First-principles data

crystal; space group; system; functional; remark; result
monoclinic Ga2O3; -; oxygen divacancy (VO–VO), O sites with 3 Ga ligands, mean bond length 1.91 Å, and 3 Ga ligands, mean bond length 1.87 Å, net spin moment 0 μB when the charge is +2 and 1 μB when it is +1; DD-r²SCAN; "one charge is never the lowest (negative U); the host also self-traps holes; such barriers missed their lab check, and real ones can be far lower"; classical thermal barrier for hole capture from the 1D configuration-coordinate model, starting charge state +1 2.12 eV
α-Al2O3; -; Ru interstitial (Ru(i)), total spin moment of 1 μB in the +3 charge state and 0 μB in the +2 charge state, with a metastable structure in the +3 charge state; HSE06 hybrid DFT; such barriers missed their lab check, and real ones can be far lower; "classical thermal barrier for hole capture from the 1D configuration-coordinate model, starting charge state +2 0.10 eV; Eb (Marcus), hole capture, q = +2 0.09 eV"
4H-SiC; P6_3mc; substitutional Mn on the Si site (MnSi), Si_h site, net magnetic moment 2 μB when the charge is +1 and 3 μB when it is 0; DD-r²SCAN; such barriers missed their lab check, and real ones can be far lower; "classical thermal barrier for hole capture from the 1D configuration-coordinate model, starting charge state 0 0.68 eV; Eb (Marcus), hole capture, q = 0 0.44 eV"
Ge-I; -; Pt on a lattice site (PtGe), N↑ − N↓ equivalent to 1 μB at q = -1 and 0 μB at q = -2; DD-r²SCAN; "the spin is unsure; the carrier changes its orbital on the way; such barriers missed their lab check, and real ones can be far lower"; "classical electron capture barrier at charge -1 from the configuration coordinate diagram 0.01 eV; Marcus barrier for conduction-band electron capture by the -1 charge state 0.01 eV; Eb (Marcus), hole capture, q = -2 0.92 eV"
diamond cubic Si; -; Se on a lattice site (SeSi), N↑ − N↓ equivalent to 1 μB at q = +1 and 0 μB at q = 0; DD-r²SCAN; "from an extrapolated curve; such barriers missed their lab check, and real ones can be far lower"; classical electron capture barrier at charge +1 from the configuration coordinate diagram 1.41 eV
cubic In2O3; -; substitutional Cr on the In site (CrIn), on In bonded to 6 O at 2.18 Å on average, magnetization 2 μB per cell at charge +1 and 3 μB per cell at charge 0, not the lowest-energy form at charge +1; HSE06 hybrid DFT; such barriers missed their lab check, and real ones can be far lower; "classical electron capture barrier at charge +1 from the configuration coordinate diagram 0.12 eV; Marcus barrier for conduction-band electron capture by the +1 charge state 0.14 eV"
monoclinic HfO2; P2_1/c; substitutional Be on the Hf site (BeHf), total spin moment of 0 μB in the 0 charge state and 1 μB in the -1 charge state, with a metastable structure in the 0 charge state; DD-r²SCAN; "it has rearranged away from the named sites; the same atoms are lower as another defect; a lower electronic state was found; one charge is never the lowest (negative U); the host also self-traps holes; such barriers missed their lab check, and real ones can be far lower"; classical thermal barrier for hole capture from the 1D configuration-coordinate model, starting charge state -1 0.35 eV
zinc-blende SiGe; -; substitutional B on the Ge site neighboring a Si vacancy defect (BGe–VSi), ordered alloy, total magnetic moment 1 μB for q = 0 and 2 μB for q = -1; DD-r²SCAN; "the spin is unsure; from an extrapolated curve; such barriers missed their lab check, and real ones can be far lower"; classical electron capture barrier at charge 0 from the configuration coordinate diagram 0.70 eV
Ga1 In1 O4 Zn1; P2/m; Ga-on-Zn antisite defect neighboring an O vacancy defect (GaZn–VO), cation-ordered model, O sublattice site surrounded by 2 Ga + 2 Zn at 1.99 Å on average, spin moment 1 μB at charge +2 and 0 μB at charge +1, higher-energy local minimum at charge +2; r2SCAN meta-GGA; "one charge is never the lowest (negative U); the pair isn't bound at some charges; from an extrapolated curve; such barriers missed their lab check, and real ones can be far lower"; classical electron capture barrier at charge +2 from the configuration coordinate diagram 0.00 eV
beta-Si3N4; -; substitutional Cr on the Si site (CrSi), N↑ − N↓ equivalent to 3 μB at q = -1 and 4 μB at q = -2; HISS; such barriers missed their lab check, and real ones can be far lower; "classical electron capture barrier at charge -1 from the configuration coordinate diagram 0.57 eV; Marcus barrier for conduction-band electron capture by the -1 charge state 0.49 eV"
zinc-blende GaAs; -; substitutional P on the Ga site (PGa), total spin moment of 1 μB in the +1 charge state and 0 μB in the 0 charge state, with a metastable structure in the 0 charge state; r2SCAN meta-GGA; "the same atoms are lower as another defect; such barriers missed their lab check, and real ones can be far lower"; "classical electron capture barrier at charge +1 from the configuration coordinate diagram 0.03 eV; Marcus barrier for conduction-band electron capture by the +1 charge state 0.02 eV; classical thermal barrier for hole capture from the 1D configuration-coordinate model, starting charge state 0 0.83 eV; Eb (Marcus), hole capture, q = 0 0.78 eV"
monoclinic ZrO2; P2_1/c; substitutional Rh on the Zr site (RhZr), N↑ − N↓ equivalent to 3 μB at q = +2 and 2 μB at q = +1; HISS; "the same atoms are lower as another defect; the carrier changes its orbital on the way; the host also self-traps holes; such barriers missed their lab check, and real ones can be far lower"; "classical thermal barrier for hole capture from the 1D configuration-coordinate model, starting charge state +1 0.03 eV; Eb (Marcus), hole capture, q = +1 0.02 eV"
alpha-quartz SiO2; P3_221; substitutional Hf on the Si site neighboring an O vacancy defect (HfSi–VO), total spin moment of 0 μB in the +2 charge state and 1 μB in the +1 charge state, with a metastable structure in the +2 charge state; DD-r²SCAN; "one charge is never the lowest (negative U); one vibration describes it poorly; such barriers missed their lab check, and real ones can be far lower"; classical thermal barrier for hole capture from the 1D configuration-coordinate model, starting charge state +1 0.11 eV
wurtzite GaN; P63mc; interstitial Ni, net spin 1 μB at charge +1 and 0 μB at charge 0; r2SCAN meta-GGA; "from an extrapolated curve; such barriers missed their lab check, and real ones can be far lower"; classical thermal barrier for hole capture from the 1D configuration-coordinate model, starting charge state 0 0.44 eV
A-type La2O3; -; substitutional Mn on the La site (MnLa), N↑ − N↓ equivalent to 2 μB at q = +2 and 3 μB at q = +1; HISS; "one charge is never the lowest (negative U); the carrier changes its orbital on the way; from an extrapolated curve; such barriers missed their lab check, and real ones can be far lower"; classical electron capture barrier at charge +2 from the configuration coordinate diagram 1.04 eV
zinc-blende InP; -; substitutional Ga on the P site (GaP), N↑ − N↓ equivalent to 2 μB at q = +2 and 3 μB at q = +1; HISS; "one charge is never the lowest (negative U); the same atoms are lower as another defect; the spin is unsure; such barriers missed their lab check, and real ones can be far lower"; classical thermal barrier for hole capture from the 1D configuration-coordinate model, starting charge state +1 0.06 eV
B4 ZnO; -; oxygen divacancy (VO–VO), N↑ − N↓ equivalent to 0 μB at q = +2 and 1 μB at q = +1; HSE06 hybrid DFT; "one charge is never the lowest (negative U); from an extrapolated curve; such barriers missed their lab check, and real ones can be far lower"; "classical electron capture barrier at charge +2 from the configuration coordinate diagram 0.07 eV; Marcus barrier for conduction-band electron capture by the +2 charge state 0.08 eV; Eb (Marcus), hole capture, q = +1 0.22 eV"